First-principles data

1. Ti₂AlC in P6₃/mmc, vacancy-assisted Cr migration, occupying the Al lattice site, associated with a missing Al atom: PBEsol on r²SCAN geometries (remark: the same calculation in r2SCAN missed its lab check) activation energy of diffusion at a fixed vacancy concentration 0.76 eV
2. HfC (hafnium carbide) in Fm3̄m, vacancy-assisted Sb migration, occupying the Hf lattice site, associated with a missing Hf atom: r²SCAN (remark: this method missed its lab check; a lower path may be missing) activation energy of diffusion at a fixed vacancy concentration 3.38 eV
3. NbAl₃ (niobium trialuminide) in I4/mmm, vacancy-assisted Mo migration, from substitutional Mo on the Al sublattice plus an Al vacancy, the most stable pair having Mo on an Nb site: optB86b-vdW on r²SCAN geometries (remark: the same calculation in r2SCAN missed its lab check; an upper bound) activation energy of diffusion at a fixed vacancy concentration 0.61 eV
4. Pd₂Si (palladium silicide) in P6̄2m, vacancy-assisted Fe migration, occupying the Pd lattice site, associated with a missing Pd atom: RPBE on r²SCAN geometries (remark: the same calculation in r2SCAN missed its lab check; a lower path may be missing) activation energy of diffusion at a fixed vacancy concentration 0.80 eV
5. TiAl3 in I4/mmm, Sc migration by the vacancy mechanism, on Al's site, paired with a vacancy of Al: RPBE on r²SCAN geometries (remark: the same calculation in r2SCAN missed its lab check; an upper bound) activation energy of diffusion at a fixed vacancy concentration 0.96 eV
6. TiB₂ (titanium diboride) in P6/mmm, vacancy-assisted Zn migration, occupying the Ti lattice site, associated with a missing Ti atom: RPBE on r²SCAN geometries (remark: the same calculation in r2SCAN missed its lab check; may not be converged with the cell's size; an upper bound) activation energy of diffusion at a fixed vacancy concentration 4.93 eV
7. ScAl in Pm3̄m, vacancy-assisted Co migration, occupying the Sc lattice site, associated with a missing Sc atom: optB86b-vdW on r²SCAN geometries (remark: the same calculation in r2SCAN missed its lab check; the whole cell distorts, so it may depend on the cell's size; may not be converged with the cell's size) activation energy of diffusion at a fixed vacancy concentration 1.25 eV
8. IrAl in Pm3̄m, vacancy-assisted Mg migration, occupying the Ir lattice site, associated with a missing Ir atom: r²SCAN (remark: this method missed its lab check; the ideal crystal is unstable in this method; an upper bound) activation energy of diffusion at a fixed vacancy concentration 5.02 eV
9. IrSi (iridium monosilicide) in Pnma, vacancy-assisted W migration, substitutional on the Ir site, paired with an Ir vacancy, b < a < c setting: RPBE on r²SCAN geometries (remark: the same calculation in r2SCAN missed its lab check; a lower path may be missing) activation energy of diffusion at a fixed vacancy concentration 2.90 eV
10. TiSi2 in Fddd, K migration by the vacancy mechanism, on Si's site, paired with a vacancy of Si, axes a < b < c: optB86b-vdW on r²SCAN geometries (remark: the same calculation in r2SCAN missed its lab check) activation energy of diffusion at a fixed vacancy concentration 0.25 eV
11. Ti₃SiC₂ (titanium silicon carbide) in P6₃/mmc, vacancy-assisted In migration, occupying the Si lattice site, associated with a missing Si atom: PBEsol on r²SCAN geometries (remark: the same calculation in r2SCAN missed its lab check) activation energy of diffusion at a fixed vacancy concentration 0.94 eV
12. MoP (molybdenum phosphide) in P6̄m2, vacancy-assisted K migration, occupying the Mo lattice site, associated with a missing Mo atom: RPBE on r²SCAN geometries (remark: the same calculation in r2SCAN missed its lab check; a structure wasn't relaxed in its final electronic state; an upper bound) activation energy of diffusion at a fixed vacancy concentration 3.28 eV
13. Ru₂Al₃ in I4/mmm, vacancy-assisted In migration, occupying the Ru lattice site, associated with a missing Ru atom: r²SCAN (remark: this method missed its lab check; an upper bound) activation energy of diffusion at a fixed vacancy concentration 3.05 eV
14. NbC in Fm-3m, Pt migration by the vacancy mechanism, on Nb's site, paired with a vacancy of Nb: RPBE on r²SCAN geometries (remark: the same calculation in r2SCAN missed its lab check; the ideal crystal is unstable in this method) activation energy of diffusion at a fixed vacancy concentration 3.17 eV
15. Ti2N in P42/mnm, Zr migration by the vacancy mechanism, on Ti's site, paired with a vacancy of Ti: RPBE on r²SCAN geometries (remark: the same calculation in r2SCAN missed its lab check) activation energy of diffusion at a fixed vacancy concentration 2.10 eV
16. Nb₄N₃ in I4/mmm, vacancy-assisted Zr migration, occupying the Nb lattice site, associated with a missing Nb atom: r²SCAN (remark: this method missed its lab check) activation energy of diffusion at a fixed vacancy concentration 4.02 eV
17. V2N in P-31m, Zr migration by the vacancy mechanism, on V's site, paired with a vacancy of V: r²SCAN (remark: this method missed its lab check) activation energy of diffusion at a fixed vacancy concentration 2.31 eV
18. WSi2 in I4/mmm, Be migration by the vacancy mechanism, on Si's site, paired with a vacancy of Si: optB86b-vdW on r²SCAN geometries (remark: the same calculation in r2SCAN missed its lab check; may not be converged with the cell's size) activation energy of diffusion at a fixed vacancy concentration 0.99 eV
19. Ta₂N (ditantalum nitride) in P3̄1m, vacancy-assisted Ca migration, occupying the Ta lattice site, associated with a missing Ta atom: r²SCAN (remark: this method missed its lab check) activation energy of diffusion at a fixed vacancy concentration 3.67 eV
20. TiC (titanium carbide) in Fm3̄m, vacancy-assisted Ge migration, occupying the C lattice site, associated with a missing C atom: PBEsol on r²SCAN geometries (remark: the same calculation in r2SCAN missed its lab check) activation energy of diffusion at a fixed vacancy concentration 2.49 eV
21. TaB₂ (tantalum diboride) in P6/mmm, vacancy-assisted Hf migration, occupying the Ta lattice site, associated with a missing Ta atom: optB86b-vdW on r²SCAN geometries (remark: the same calculation in r2SCAN missed its lab check) activation energy of diffusion at a fixed vacancy concentration 6.36 eV
22. Mo₂C (dimolybdenum carbide) in Pbcn, vacancy-assisted Zn migration, on the Mo site, paired with a V_Mo, axes a < c < b: PBEsol on r²SCAN geometries (remark: the same calculation in r2SCAN missed its lab check) activation energy of diffusion at a fixed vacancy concentration 2.65 eV
23. TaC (tantalum carbide) in Fm3̄m, vacancy-assisted Ir migration, occupying the Ta lattice site, associated with a missing Ta atom: r²SCAN (remark: this method missed its lab check) activation energy of diffusion at a fixed vacancy concentration 4.28 eV
24. WC (tungsten carbide) in P6̄m2, vacancy-assisted Sc migration, occupying the W lattice site, associated with a missing W atom: RPBE on r²SCAN geometries (remark: the same calculation in r2SCAN missed its lab check; may not be converged with the cell's size) activation energy of diffusion at a fixed vacancy concentration 3.05 eV
25. CuAl₂ (copper dialuminide) in I4/mcm, vacancy-assisted Os migration, occupying the Al lattice site, associated with a missing Al atom: PBEsol on r²SCAN geometries (remark: the same calculation in r2SCAN missed its lab check) activation energy of diffusion at a fixed vacancy concentration 0.90 eV
26. Mo₃Si (trimolybdenum silicide) in Pm3̄n, vacancy-assisted Ru migration, occupying the Mo lattice site, associated with a missing Mo atom: optB86b-vdW on r²SCAN geometries (remark: the same calculation in r2SCAN missed its lab check; an upper bound) activation energy of diffusion at a fixed vacancy concentration 2.41 eV
27. NiAl in Pm-3m, Ru migration by the vacancy mechanism, starting from Ru on Al's site and a vacancy of Al, whose lowest pair has Ru moved to Ni's site: RPBE on r²SCAN geometries (remark: the same calculation in r2SCAN missed its lab check; a lower, disordered structure isn't counted; an upper bound) activation energy of diffusion at a fixed vacancy concentration 1.60 eV
28. Ni₂Al₃ in P3̄m1, vacancy-assisted Ga migration, occupying the Ni lattice site, associated with a missing Ni atom: optB86b-vdW on r²SCAN geometries (remark: the same calculation in r2SCAN missed its lab check; the whole cell distorts, so it may depend on the cell's size; an upper bound) activation energy of diffusion at a fixed vacancy concentration 2.46 eV
29. NbN (niobium nitride) in P6̄m2, vacancy-assisted Os migration, occupying the N lattice site, associated with a missing N atom: optB86b-vdW on r²SCAN geometries (remark: the same calculation in r2SCAN missed its lab check; may not be converged with the cell's size) activation energy of diffusion at a fixed vacancy concentration 1.30 eV
30. RhAl (rhodium aluminide) in Pm3̄m, vacancy-assisted Si migration, from substitutional Si on the Rh sublattice plus an Rh vacancy, the most stable pair having Si on an Al site: RPBE on r²SCAN geometries (remark: the same calculation in r2SCAN missed its lab check; an upper bound) activation energy of diffusion at a fixed vacancy concentration 2.52 eV
31. ZrSi₂ (zirconium disilicide) in Cmcm, vacancy-assisted Au migration, substitutional on the Si site, bound to V_Si, lattice parameters c < a < b: r²SCAN (remark: this method missed its lab check) activation energy of diffusion at a fixed vacancy concentration 1.64 eV
32. IrO2 in P42/mnm, In migration by the vacancy mechanism, on Ir's site, paired with a vacancy of Ir: r²SCAN (remark: this method missed its lab check) activation energy of diffusion at a fixed vacancy concentration 4.80 eV